Computed values

| Crystal | Symmetry | System | Theory | Remark | Result |
|---|---|---|---|---|---|
| tetragonal BaTiO3 | P4mm | titanium-site platinum (Pt_Ti) | DD-RSH-CAM | the perfect host is probably unstable at 0 K; a charge may not be stable | ZPL (h⁺ capture at q = -1) 2.74 eV; relaxation energy E_rel (hole capture, initial charge -1) 1.68 eV; average vibrational quantum for hole capture by a center of charge -1 66 meV; lower limit on the Huang–Rhys factor for hole capture by a center of charge -1 25.6; crossing-point barrier for nonradiative multiphonon hole capture by the center in charge state -1 0.17 eV; luminescence peak if a centre of charge -1 captures a hole radiatively 1.06 eV |
| reactant complex of the gas-phase protolysis Ti(N(CH3)2)3Cp + CH3OH → Ti(N(CH3)2)3(CH3O) + CpH | - | singlet | ωB97M-V//ωB97X-D3(BJ) | not checked against measurements | enthalpy minus the summed enthalpies of the isolated reactants, all at 298 K -30.6 kJ/mol |
| trigonal tantalum carbide Ta2C | P-3m1 | Rh solute, rich limits set by the pure elements or spontaneous vacancies, ignoring other compounds | optB86b-vdW on r2SCAN geometries | not checked against measurements | equilibrium interstitial diffusion activation energy Q in the Ta-rich limit, measured from its lowest-energy site 6.49 eV; equilibrium interstitial diffusion activation energy Q in the C-rich limit, measured from its lowest-energy site 7.49 eV |
| Cu(111) (clean surface) | - | surface Cu atom (bonded to 9 Cu, and to Cl of the adsorbate; level with the adsorbate-free surface's top heavy atom; one of 3 alike) beside reacted WO2Cl2 (split into ClO2W (on Cu) and Cl (on Cu)), coverage 1.14 per nm² | r2SCAN ΔSCF on r2SCAN+rVV10 geometries | its lab check passed, but had no case like this; other products may be lower | binding energy of the Cu 2p3/2 photoemission line (zero at the Fermi level, calibrated using one measured line) 932.60 eV; binding energy offset of the copper 2p3/2 photoemission peak from the substrate's own peak -0.20 eV; initial-state contribution to the substrate-referenced copper 2p3/2 binding-energy shift -0.32 eV; final-state contribution to the Cu 2p3/2 core-level shift relative to the substrate peak 0.12 eV |
| aminated m-HfO2(001) bearing 3.8 μ-NH2 and 3.8 μ-OH per nm² | - | recoil ejection of Hf(NH2) from the surface, kick along the outward normal to the group Hf(NH2) as a whole with ligands that it shared with its neighbours, which has 5 Hf-O and 1 N-Hf bonds to the surface and whose Hf lies 2.15 Å below the highest atom, 1.06 nm² cell at 0 K | r2SCAN molecular dynamics | not checked against measurements; may be off, as the trajectory didn't conserve energy well; it passes close to another atom; the threshold for a recoil of one of its atoms alone could be quite different | threshold energy for recoil ejection of Hf in the form of HfO(NH2)(OH) 14.4 eV |
| reaction CoCl2(g) + SiH2Cl2(g) → Co(SiHCl2)Cl(g) + HCl(g) | - | - | ωB97X-D3(BJ) | - | distance between the newly bonded H and Cl atoms in the second product 1.28 angstrom; Mayer bond order of the second product's new hydrogen–chlorine bond 0.99 |
| hydroxylated alpha-Al2O3(1-102), 4.1 terminal OH nm⁻² and 4.1 bridging OH nm⁻² | - | ordered monolayer of the aminosilane C14H16F17NSi (O-H* + R-SiMe2(NMe2) → O-SiMe2R* + HNMe2, R = 1H,1H,2H,2H-perfluorodecyl), 2.05 molecules per nm², 1 per cell | r2SCAN+rVV10 on rev-vdW-DF2 geometries | this kind of calculation missed its lab check; such changes were mostly too negative | work function shift relative to the uncoated surface, from the vacuum potential step in the absence of band bending 0.54 eV |
| H/Si(110) at a coverage of one H on every top-layer Si atom | - | etch step (*Si)SiH3 + *Si-H → *Si-*Si + SiH4(g) (SiH4 leaving, with a neighbour's H; once the site has reacted with 2 H2), 1.25 nm² cell | HSE06-D3(BJ)//r2SCAN+rVV10 | its k-points omit Γ, so the gap may be too wide | computed band gap of the thin slab before the reaction step, including surface states 2.54 eV; E_HOMO (slab, before reaction, vs. vacuum) -5.56 eV; energy of the lowest unoccupied state of the initial slab, referenced to vacuum -3.02 eV |
| otherwise H-covered Si(001)-2×1, with its top layer of Ge | - | reaction B(C2H5)2* → BH(C2H5)* + C2H4(g) (β-hydride elimination; the group's β H atom goes to the B atom that bore the alkyl) at the two atoms of one dimer (Ge-B(C2H5)2 and Ge-H), 2.36 nm² cell | HSE06-D3(BJ)//r2SCAN+rVV10 | not checked against measurements | energy of the separated products relative to the initial state 1.79 eV |
| the transition state of the gas-phase insertion RhH(CO)4 + GeH2 → Rh(GeH3)(CO)4 | - | singlet path | ωB97X-D3(BJ) | - | r_Rh–H (breaking bond) 1.99 angstrom; Mayer bond order for the Rh-H bond being cleaved 0.24; distance between the Rh and Ge atoms of the bond being made 2.83 angstrom; Mayer bond order between the bond-forming Rh and Ge atoms 0.52; distance between the Ge and H atoms of the bond being made 1.58 angstrom; Mayer bond order between the bond-forming Ge and H atoms 0.66 |
| lanthanum and niobium co-doped HfO2, antipolar orthorhombic phase (Pbca), at 6.25% and 6.25% of cation sites, respectively | - | clamped to the polar phase's (001) plane at 0% biaxial strain, in its own lowest orientation, one quasi-random Hf28La2Nb2O64 cell | DFT-r2SCAN | not checked against measurements | smallest pseudocubic lattice constant 5.045 angstrom; intermediate axis length of the pseudocubic unit cell 5.070 angstrom; max(a_pc, b_pc, c_pc) 5.276 angstrom |
| amorphous In-Ga-Zn-O (In:Ga:Zn = 1:4:1) | - | Ga atom (bonded to 4 O at 1.83 to 1.93 Å), defect-free, quenched sample 5 | LAK on r2SCAN geometries | such values missed their lab check; a learned potential made the glass; the sign means little, as η is near 1 | ⁷¹Ga C_Q -15.5 MHz |